Formula & Space group & System & Theory & Remark & Result & measured \\
\hline
In$_3$Al$_3$PAs$_5$ & Cm, no. 8 & -4.5% uniaxial strain along [001] & DFT-PBEsol & - & mean electron effective mass 0.07 m_e & - \\
ZnSeO3 & Pbca & - & DFT-PBE & - & mean electron effective mass 0.94 m_e & - \\
monoclinic indium germanate & - & +3% biaxial strain in the (001) plane, other dimensions held & DFT-PBEsol & - & theoretical smallest direct gap 1.468 eV & unstrained In2Ge2O7 (C2/m): band gap = 4.43 eV \\
tetragonal RbK2Mn2F7 & I4/mmm & under biaxial strain of +1.5% in the (001) plane & vdW-DF & not the ground state & largest spin moment on one atom 4.641 μB & - \\
Sb$_2$Se$_2$Te & R-3m, no. 166 & -0.5% uniaxial strain along [1-100] & PBE+D3(BJ) & - & lowest optical phonon at the zone centre (negative if imaginary) 58.17 cm⁻¹ & - \\
W$_2$Nb$_2$S$_3$Se$_5$ & Pm, no. 6 & - & PBE+D3(BJ) & doubtful & density of states within about 0.4 eV of the Fermi level 0.474 states/eV per atom & - \\
Sc$_2$AlN$_3$ & Immm, no. 71 & -1.5% biaxial strain in the (001) plane & CHGNet 0.3.0+D3(BJ) (machine-learned potential) & - & lowest optical phonon at the zone centre (negative if imaginary) 177.4 cm⁻¹ & - \\
MoSeTe & R3m & +4.5% shear strain between [1-100] and [11-20] & PBE+D3(BJ) & - & mean distance to the nearest neighbour 2.582 Å; shortest distance from Te to its first shell of neighbours 2.694 Å; longest distance from Te to its first shell of neighbours 2.727 Å & - \\